Computed values

According to vdW-DF, orthorhombic CuAl<sub>4</sub> (space group Ccce, orthorhombic) (remark: doubtful: the k-mesh, or the interpolation on it, may be too coarse) has a density of states within about 0.2 eV of the Fermi energy of 0.347 states/eV per atom.
According to optB86b-vdW, hexagonal Sn<sub>2</sub>CGe (space group P6<sub>3</sub>mc, hexagonal) (+2% (0001) biaxial strain) has a density of states within about 0.2 eV of the Fermi energy of 0.178 states/eV per atom.
According to DFT-r2SCAN, orthorhombic ordered W<sub>0.5</sub>Mo<sub>0.5</sub>N (space group Pmm2, orthorhombic) (+3% biaxial strain parallel to (001), zero out-of-plane strain) has a density of states within about 0.2 eV of the Fermi energy of 0.547 states/eV per atom and an average electron speed at the Fermi level of 5.117 10⁵ m/s.
According to WC, trigonal CoPdCu (space group P-3m1, trigonal) (+1.5% (0001) biaxial strain) has a density of states within about 0.2 eV of the Fermi energy of 0.956 states/eV per atom, a spin polarisation of the electronic states near the Fermi level of -65.61 % and a maximum local spin moment of 1.761 μ_B.
At the LAK level, monoclinic ordered TiSi<sub>0.75</sub>Ge<sub>0.25</sub> (space group P2/m, monoclinic) (external pressure of 10 GPa) shows a density of states within about 0.2 eV of the Fermi energy of 0.500 states/eV per atom.
According to DFT-PBEsol, trigonal GeSi<sub>3</sub>C<sub>3</sub>Sn (space group P3m1, trigonal) has a density of states within about 0.2 eV of the Fermi energy of 0.153 states/eV per atom.
According to AM05, orthorhombic Fe<sub>3</sub>NiB<sub>2</sub> (space group Fmm2, orthorhombic) (sheared by +1.12% between the [001] and [100] axes) has a density of states within about 0.2 eV of the Fermi energy of 0.741 states/eV per atom, a spin polarisation of the electronic states near the Fermi level of -19.59 % and a maximum local spin moment of 2.002 μ_B.
At the DFT-PBEsol level, Sn6PbSi3 (space group Cm) shows a density of states within about 0.2 eV of the Fermi energy of 0.044 states/eV per atom.